Relaxed structures from a DFT study of interstitial Zn at the 90° Shockley partial in Si (Fd-3m)

They can include metastable forms and reference structures, such as a clean host or a free molecule. Learned potentials proposed many of the starting structures, and made any amorphous part.

The defect in the dipole's cell (Si576Zn, charge -2), relaxed in r2SCAN:
577
Lattice="18.8433 -18.9121 -0.0004 21.0148 18.9121 -0.0003 0 0 15.3992" pbc="T T T"
Si 16.444 -13.009 0.039
Si 23.08 -12.989 0.044
Si 18.659 -12.212 0.036
Si 25.252 -12.15 0.041
Si 11.919 -9.869 0.029
Si 18.622 -9.853 -0.001
Si 7.476 -6.655 0.046
Si 9.705 -5.793 0.043
Si 31.802 -2.866 0.041
Si 30.683 5.824 0.01
Si 32.926 6.641 0.034
Si 26.253 9.06 0.002
Si 28.488 9.861 0.027
Si 15.17 12.181 0.028
Si 21.762 12.205 0.029
Si 17.368 12.955 0.01
Si 23.976 12.998 0.04
Si 17.304 15.291 0.034
Si 21.01 -16.154 0.089
Si 16.545 -15.367 0.078
Si 9.701 -3.377 0.064
Si 5.079 -2.747 0.098
Si 38.117 -0.397 0.082
Si 35.918 0.384 0.104
Si 35.355 2.708 0.082
Si 8.649 2.899 0.128
Si 4.342 3.57 0.096
Si 23.884 15.357 0.077
Si 19.465 16.145 0.059
Si 4.753 -0.391 0.247
Si 2.498 0.402 0.17
Si 9.1 0.62 0.525
Zn 32.939 -0.401 1.165
Si 11.365 0.624 1.431
Si 15.741 -0.407 1.701
Si 28.775 -0.44 1.734
Si 19.867 -3.558 1.843
Si 13.145 -3.486 1.826
Si 26.427 -3.543 1.849
Si 15.437 -2.751 1.827
Si 22.094 -2.74 1.843
Si 22.344 -0.39 1.796
Si 17.994 0.388 1.771
Si 24.574 0.419 1.77
Si 18.286 2.736 1.827
Si 11.78 2.908 1.787
Si 20.518 3.545 1.844
Si 13.996 3.592 1.809
Si 14.054 5.933 1.849
Si 15.257 -9.89 1.923
Si 21.936 -9.842 1.923
Si 28.517 -9.786 1.876
Si 17.49 -9.088 1.917
Si 24.132 -9.026 1.917
Si 30.735 -6.773 1.878
Si 17.53 -6.72 1.88
Si 24.149 -6.678 1.885
Si 13.075 -5.865 1.879
Si 19.758 -5.917 1.877
Si 26.355 -5.892 1.871
Si 32.906 -5.928 1.947
Si 28.648 -2.812 1.862
Si 24.936 2.755 1.855
Si 27.226 3.502 1.862
Si 20.633 5.902 1.876
Si 27.316 5.874 1.898
Si 29.573 6.635 1.95
Si 16.261 6.701 1.87
Si 22.862 6.701 1.888
Si 9.686 6.807 1.867
Si 16.28 9.047 1.906
Si 22.901 9.062 1.919
Si 11.905 9.82 1.876
Si 18.484 9.839 1.916
Si 25.13 9.851 1.931
Si 17.696 -16.156 2.004
Si 19.891 -15.354 2.007
Si 19.78 -12.999 1.965
Si 15.26 -12.276 1.952
Si 21.978 -12.197 1.963
Si 10.803 -9.035 1.951
Si 10.823 -6.632 1.956
Si 6.323 -5.885 1.976
Si 32.891 -3.571 2.006
Si 6.256 -3.513 2.011
Si 35.113 -2.881 1.994
Si 8.475 -2.65 2.025
Si 35.017 -0.557 2.027
Si 31.677 2.664 1.983
Si 5.442 2.77 2.031
Si 34.05 3.358 1.979
Si 7.57 3.665 2.04
Si 34.036 5.783 1.959
Si 7.507 5.998 1.971
Si 29.599 9.033 1.952
Si 18.453 12.19 1.951
Si 25.112 12.219 1.961
Si 20.648 12.994 1.96
Si 20.552 15.349 1.996
Si 22.747 16.147 2.01
Si 1.436 -0.404 2.095
Si 39.046 0.398 2.076
Si 5.82 0.423 2.195
Si 30.939 0.396 2.184
Si 8.098 -0.311 2.384
Si 12.381 -0.31 3.426
Si 14.671 0.399 3.602
Si 12.027 -2.653 3.742
Si 19.055 -0.411 3.709
Si 25.534 -0.398 3.724
Si 21.29 0.408 3.729
Si 27.737 0.366 3.666
Si 15.003 2.743 3.727
Si 10.777 3.759 3.737
Si 18.613 -9.862 3.845
Si 25.214 -9.82 3.845
Si 14.149 -9.069 3.842
Si 20.827 -9.062 3.841
Si 27.411 -9.042 3.802
Si 14.185 -6.688 3.806
Si 20.851 -6.705 3.807
Si 27.405 -6.721 3.792
Si 29.626 -6.043 3.788
Si 16.431 -5.918 3.799
Si 23.061 -5.897 3.805
Si 29.634 -3.736 3.777
Si 16.535 -3.556 3.758
Si 23.15 -3.545 3.774
Si 18.786 -2.761 3.765
Si 25.362 -2.751 3.768
Si 28.292 2.685 3.814
Si 21.595 2.754 3.771
Si 17.223 3.533 3.755
Si 23.844 3.558 3.783
Si 17.326 5.891 3.791
Si 23.963 5.915 3.813
Si 10.779 6.066 3.779
Si 12.999 6.74 3.779
Si 19.543 6.69 3.805
Si 26.21 6.689 3.827
Si 19.577 9.046 3.838
Si 12.998 9.062 3.801
Si 15.192 9.847 3.829
Si 21.79 9.846 3.849
Si 21.01 -16.156 3.939
Si 16.52 -15.377 3.907
Si 16.429 -13.017 3.88
Si 23.079 -12.992 3.893
Si 18.647 -12.221 3.879
Si 25.251 -12.154 3.889
Si 11.917 -9.875 3.869
Si 7.478 -6.656 3.895
Si 9.706 -5.794 3.892
Si 9.703 -3.377 3.914
Si 31.753 -2.837 3.946
Si 5.08 -2.749 3.948
Si 35.312 2.719 3.91
Si 30.62 3.424 3.943
Si 4.342 3.568 3.945
Si 30.674 5.822 3.906
Si 32.92 6.633 3.882
Si 26.252 9.064 3.855
Si 28.489 9.86 3.879
Si 15.157 12.187 3.866
Si 21.762 12.204 3.881
Si 17.355 12.957 3.895
Si 23.977 12.996 3.892
Si 23.885 15.355 3.929
Si 19.441 16.15 3.932
Si 37.95 -0.405 4.003
Si 2.506 0.402 4.021
Si 35.677 0.377 4.046
Si 8.651 2.899 3.978
Si 17.286 15.293 3.955
Si 4.758 -0.392 4.097
Si 31.117 -0.598 4.36
Si 9.103 0.62 4.373
Si 11.367 0.625 5.28
Si 28.925 -0.638 5.384
Si 15.74 -0.408 5.555
Si 17.991 0.387 5.628
Si 11.78 2.909 5.637
Si 28.512 -9.79 5.725
Si 30.723 -6.778 5.722
Si 17.537 -6.708 5.73
Si 24.132 -6.703 5.733
Si 13.077 -5.867 5.726
Si 19.764 -5.912 5.729
Si 26.336 -5.936 5.716
Si 19.868 -3.555 5.697
Si 26.378 -3.605 5.692
Si 13.146 -3.487 5.675
Si 28.588 -2.927 5.68
Si 15.439 -2.752 5.677
Si 22.094 -2.742 5.699
Si 22.327 -0.392 5.671
Si 24.549 0.424 5.665
Si 18.285 2.735 5.679
Si 24.925 2.761 5.715
Si 20.516 3.545 5.699
Si 27.21 3.519 5.737
Si 13.995 3.592 5.659
Si 14.053 5.933 5.7
Si 20.632 5.902 5.728
Si 16.258 6.704 5.717
Si 22.86 6.702 5.742
Si 9.684 6.804 5.716
Si 11.897 9.816 5.723
Si 17.679 -16.155 5.842
Si 19.879 -15.357 5.849
Si 13.072 -13.032 5.812
Si 19.772 -13.003 5.81
Si 15.299 -12.226 5.802
Si 21.97 -12.205 5.81
Si 15.276 -9.856 5.772
Si 21.927 -9.852 5.771
Si 17.505 -9.07 5.766
Si 10.806 -9.038 5.798
Si 24.122 -9.043 5.766
Si 10.826 -6.634 5.803
Si 32.901 -5.965 5.797
Si 6.324 -5.886 5.826
Si 34.984 -2.778 5.85
Si 34.156 3.508 5.836
Si 27.312 5.887 5.759
Si 7.506 5.997 5.82
Si 29.567 6.65 5.821
Si 29.598 9.043 5.811
Si 16.277 9.051 5.75
Si 22.901 9.062 5.771
Si 18.484 9.832 5.771
Si 25.131 9.851 5.785
Si 18.453 12.179 5.811
Si 25.113 12.219 5.813
Si 20.645 12.994 5.809
Si 20.554 15.351 5.849
Si 32.839 -3.629 5.853
Si 6.258 -3.514 5.861
Si 8.477 -2.65 5.874
Si 1.43 -0.404 5.931
Si 39.037 0.401 5.911
Si 31.92 2.677 5.851
Si 5.444 2.769 5.879
Si 7.571 3.665 5.889
Si 22.749 16.148 5.86
Si 34.573 -0.435 5.97
Si 5.826 0.423 6.043
Si 32.277 0.334 6.144
Si 8.102 -0.311 6.232
Si 12.38 -0.311 7.276
Si 27.997 0.316 7.382
Si 25.706 -0.394 7.514
Si 14.667 0.398 7.453
Si 27.408 -6.723 7.644
Si 29.629 -6.046 7.642
Si 29.628 -3.741 7.62
Si 16.536 -3.553 7.612
Si 23.171 -3.533 7.626
Si 18.789 -2.759 7.62
Si 12.028 -2.654 7.591
Si 25.39 -2.739 7.612
Si 19.052 -0.409 7.571
Si 21.289 0.409 7.599
Si 14.999 2.743 7.577
Si 28.37 2.663 7.621
Si 21.593 2.755 7.627
Si 17.219 3.534 7.604
Si 23.844 3.557 7.644
Si 10.777 3.761 7.588
Si 17.323 5.891 7.638
Si 10.778 6.067 7.63
Si 12.998 6.745 7.63
Si 16.444 -12.999 7.733
Si 23.077 -12.991 7.741
Si 18.66 -12.21 7.731
Si 25.25 -12.155 7.739
Si 11.92 -9.86 7.724
Si 18.623 -9.851 7.696
Si 25.214 -9.821 7.695
Si 14.156 -9.06 7.694
Si 20.836 -9.054 7.692
Si 27.412 -9.043 7.655
Si 7.478 -6.653 7.748
Si 14.186 -6.681 7.658
Si 20.862 -6.696 7.658
Si 16.435 -5.913 7.651
Si 23.074 -5.888 7.655
Si 9.708 -5.795 7.741
Si 30.702 5.8 7.741
Si 23.962 5.915 7.668
Si 19.54 6.687 7.656
Si 26.21 6.689 7.687
Si 32.935 6.655 7.737
Si 19.577 9.042 7.69
Si 12.995 9.068 7.652
Si 26.253 9.064 7.709
Si 15.194 9.84 7.679
Si 21.788 9.847 7.698
Si 28.489 9.865 7.734
Si 15.161 12.176 7.716
Si 21.762 12.206 7.728
Si 17.342 12.992 7.726
Si 23.976 12.998 7.74
Si 21.006 -16.154 7.782
Si 16.546 -15.359 7.764
Si 9.705 -3.379 7.762
Si 31.763 -2.875 7.799
Si 5.082 -2.747 7.796
Si 37.954 -0.401 7.825
Si 35.347 2.749 7.769
Si 8.651 2.9 7.827
Si 30.705 3.385 7.758
Si 4.34 3.568 7.791
Si 17.249 15.345 7.767
Si 23.888 15.356 7.776
Si 19.427 16.153 7.77
Si 4.76 -0.391 7.939
Si 2.507 0.403 7.856
Si 35.69 0.391 7.853
Si 31.319 -0.595 8.184
Si 9.107 0.622 8.222
Si 11.368 0.626 9.129
Si 29.078 -0.595 9.221
Si 15.732 -0.407 9.407
Si 26.42 -3.568 9.541
Si 13.144 -3.485 9.527
Si 19.882 -3.547 9.548
Si 28.641 -2.881 9.527
Si 15.436 -2.752 9.529
Si 22.114 -2.735 9.55
Si 22.406 -0.389 9.5
Si 17.982 0.39 9.482
Si 24.671 0.404 9.476
Si 18.278 2.738 9.53
Si 11.78 2.91 9.487
Si 20.51 3.545 9.549
Si 13.994 3.595 9.51
Si 15.283 -9.847 9.624
Si 21.937 -9.842 9.622
Si 28.513 -9.788 9.578
Si 17.513 -9.062 9.617
Si 24.133 -9.03 9.617
Si 30.727 -6.772 9.58
Si 17.544 -6.7 9.581
Si 24.151 -6.685 9.584
Si 13.077 -5.864 9.579
Si 19.773 -5.905 9.58
Si 26.357 -5.909 9.567
Si 24.964 2.75 9.552
Si 27.264 3.479 9.563
Si 14.051 5.936 9.551
Si 20.63 5.9 9.577
Si 27.331 5.86 9.598
Si 16.259 6.7 9.567
Si 22.856 6.704 9.591
Si 9.684 6.806 9.568
Si 16.279 9.045 9.599
Si 22.9 9.064 9.619
Si 11.897 9.821 9.578
Si 18.48 9.844 9.612
Si 25.128 9.855 9.632
Si 18.447 12.197 9.643
Si 17.698 -16.147 9.694
Si 19.894 -15.35 9.7
Si 13.085 -13.022 9.665
Si 19.782 -12.995 9.662
Si 15.311 -12.216 9.655
Si 21.98 -12.196 9.661
Si 10.808 -9.033 9.653
Si 10.824 -6.63 9.656
Si 32.913 -5.977 9.65
Si 6.324 -5.88 9.674
Si 32.858 -3.645 9.704
Si 6.26 -3.511 9.708
Si 34.998 -2.768 9.699
Si 8.479 -2.65 9.722
Si 39.053 0.407 9.732
Si 31.956 2.658 9.703
Si 5.442 2.77 9.727
Si 34.177 3.52 9.689
Si 7.569 3.666 9.739
Si 7.505 5.998 9.671
Si 29.586 6.631 9.658
Si 29.604 9.033 9.656
Si 25.114 12.222 9.66
Si 20.645 12.996 9.654
Si 20.549 15.351 9.687
Si 22.746 16.149 9.702
Si 1.44 -0.401 9.766
Si 34.671 -0.414 9.815
Si 5.833 0.425 9.884
Si 32.403 0.324 10.005
Si 8.105 -0.31 10.078
Si 12.374 -0.31 11.128
Si 28.111 0.29 11.289
Si 14.661 0.4 11.304
Si 12.025 -2.653 11.443
Si 19.071 -0.408 11.405
Si 25.778 -0.387 11.377
Si 21.319 0.405 11.42
Si 14.998 2.744 11.428
Si 10.775 3.759 11.438
Si 18.629 -9.844 11.547
Si 25.22 -9.812 11.547
Si 14.159 -9.057 11.546
Si 20.843 -9.047 11.543
Si 27.417 -9.03 11.506
Si 14.189 -6.679 11.509
Si 20.871 -6.689 11.509
Si 27.418 -6.706 11.498
Si 29.637 -6.015 11.498
Si 16.438 -5.911 11.501
Si 23.084 -5.879 11.506
Si 29.649 -3.703 11.484
Si 16.539 -3.55 11.46
Si 23.192 -3.524 11.477
Si 18.793 -2.756 11.466
Si 25.416 -2.725 11.466
Si 28.395 2.651 11.481
Si 21.601 2.753 11.466
Si 17.217 3.537 11.457
Si 23.853 3.552 11.472
Si 17.322 5.894 11.491
Si 23.965 5.912 11.507
Si 10.777 6.066 11.48
Si 12.996 6.746 11.482
Si 19.539 6.689 11.502
Si 26.213 6.685 11.517
Si 19.576 9.044 11.53
Si 12.995 9.07 11.505
Si 15.199 9.83 11.53
Si 21.788 9.847 11.545
Si 21.012 -16.15 11.634
Si 16.563 -15.35 11.616
Si 16.455 -12.992 11.584
Si 23.082 -12.986 11.593
Si 18.668 -12.203 11.582
Si 25.254 -12.148 11.59
Si 11.924 -9.858 11.577
Si 7.476 -6.651 11.593
Si 9.706 -5.793 11.593
Si 9.701 -3.377 11.615
Si 31.796 -2.861 11.64
Si 5.083 -2.747 11.642
Si 35.37 2.755 11.619
Si 30.727 3.379 11.602
Si 4.344 3.573 11.643
Si 30.714 5.796 11.589
Si 32.944 6.657 11.589
Si 26.253 9.062 11.55
Si 28.487 9.867 11.574
Si 15.171 12.162 11.565
Si 21.764 12.205 11.573
Si 17.351 12.985 11.573
Si 23.978 12.998 11.587
Si 17.265 15.336 11.608
Si 23.89 15.356 11.619
Si 19.442 16.151 11.617
Si 38.023 -0.398 11.663
Si 2.529 0.408 11.689
Si 35.791 0.409 11.68
Si 8.648 2.9 11.677
Si 4.772 -0.389 11.78
Si 31.419 -0.564 12.005
Si 9.097 0.62 12.075
Si 11.361 0.625 12.982
Si 29.159 -0.573 13.225
Si 15.74 -0.407 13.251
Si 22.397 -0.388 13.339
Si 17.992 0.389 13.319
Si 24.652 0.41 13.301
Si 11.778 2.908 13.337
Si 28.514 -9.785 13.428
Si 30.724 -6.757 13.436
Si 17.545 -6.7 13.431
Si 24.155 -6.678 13.436
Si 13.077 -5.865 13.43
Si 19.773 -5.904 13.428
Si 26.362 -5.896 13.421
Si 26.434 -3.552 13.402
Si 13.145 -3.485 13.376
Si 19.883 -3.547 13.395
Si 28.659 -2.861 13.409
Si 15.438 -2.751 13.378
Si 22.115 -2.735 13.395
Si 18.285 2.737 13.376
Si 24.949 2.754 13.391
Si 20.518 3.546 13.393
Si 27.236 3.498 13.385
Si 13.993 3.593 13.36
Si 14.052 5.934 13.4
Si 20.632 5.903 13.424
Si 27.321 5.873 13.436
Si 16.258 6.703 13.421
Si 22.861 6.701 13.436
Si 9.685 6.808 13.418
Si 11.896 9.832 13.43
Si 17.701 -16.147 13.549
Si 13.094 -13.02 13.518
Si 19.784 -12.993 13.515
Si 15.317 -12.214 13.507
Si 21.981 -12.193 13.513
Si 15.285 -9.846 13.476
Si 21.939 -9.839 13.473
Si 17.514 -9.061 13.468
Si 10.807 -9.035 13.503
Si 24.135 -9.024 13.468
Si 10.825 -6.632 13.507
Si 32.922 -5.99 13.496
Si 6.322 -5.884 13.525
Si 32.88 -3.665 13.531
Si 35.02 -2.79 13.543
Si 34.199 3.523 13.545
Si 7.506 5.999 13.521
Si 29.572 6.651 13.484
Si 16.28 9.049 13.456
Si 29.599 9.044 13.495
Si 22.9 9.062 13.467
Si 18.486 9.831 13.457
Si 25.13 9.85 13.48
Si 18.46 12.178 13.482
Si 25.112 12.219 13.51
Si 20.653 12.99 13.502
Si 20.566 15.345 13.531
Si 22.759 16.148 13.548
Si 19.895 -15.347 13.555
Si 6.254 -3.512 13.56
Si 8.474 -2.65 13.574
Si 1.486 -0.399 13.604
Si 34.809 -0.425 13.625
Si 39.126 0.419 13.558
Si 31.977 2.682 13.554
Si 5.441 2.771 13.58
Si 7.569 3.666 13.59
Si 5.816 0.423 13.743
Si 32.596 0.383 13.774
Si 8.094 -0.31 13.934
Si 12.379 -0.31 14.976
Si 27.939 0.351 15.102
Si 31.021 -0.63 15.199
Si 19.063 -0.41 15.25
Si 25.67 -0.375 15.244
Si 14.668 0.398 15.15
Si 27.409 -6.71 15.349
Si 16.537 -3.554 15.309
Si 23.178 -3.528 15.327
Si 18.788 -2.759 15.312
Si 12.025 -2.653 15.292
Si 25.395 -2.723 15.317
Si 21.304 0.408 15.26
Si 15.001 2.743 15.276
Si 28.322 2.688 15.314
Si 21.601 2.754 15.316
Si 17.222 3.534 15.304
Si 23.853 3.552 15.324
Si 10.776 3.76 15.288
Si 17.326 5.891 15.341
Si 10.779 6.067 15.329
Si 12.999 6.744 15.329
Si 12.999 9.067 15.349
Si 25.218 -9.815 15.397
Si 14.151 -9.066 15.396
Si 20.836 -9.052 15.393
Si 27.414 -9.033 15.356
Si 14.185 -6.685 15.359
Si 20.864 -6.695 15.359
Si 29.626 -6.022 15.362
Si 16.433 -5.916 15.35
Si 23.075 -5.883 15.355
Si 29.649 -3.709 15.36
Si 30.638 3.427 15.393
Si 23.965 5.911 15.358
Si 19.542 6.69 15.353
Si 26.214 6.683 15.369
Si 19.577 9.047 15.385
Si 15.197 9.843 15.387
Si 21.79 9.847 15.397
